Calculated properties

Compound, Case, Theory, Remark, Electric quadrupole coupling constant C_Q of the O-17 nucleus [MHz]
amorphous InGaZnO4 of low density (5.24 g/cm³), "O atom (bonded to 1 In, 1 Ga and 1 Zn; 2.50 Å from the defect) at interstitial H (charge +1; as a hydroxyl; nearest metals Ga at 2.4 Å, Zn at 2.5 Å, In at 2.9 Å, Zn at 2.9 Å and Zn at 3.0 Å)", HSE06 on r²SCAN geometries, such values missed their lab check; a learned potential made the glass; includes a lasting rearrangement of the glass, 5.03